Simulation summary

1. trigonal Ni2IrRu7 [P3m1]: PET-OMat-S (machine-learned potential) Hill shear modulus 140.9 GPa, VRH-averaged elastic modulus E 361.2 GPa, stiffness matrix element C11 485.2 GPa, stiffness matrix element C12 177.2 GPa, stiffness matrix element C13 160.9 GPa, stiffness matrix element C33 510.1 GPa